Simulation summary

Crystal, Space group, System, Method, Frequency of the lowest Γ-point optical mode (negative values denote imaginary frequencies) [cm⁻¹]
Ga3AlN2As2, "Cm, no. 8", using the Ga3AlN2P2 cell parameters, r2SCAN, 52.45
HfV2S4Se2, "P-3m1, no. 164", -, rVV10, 23.79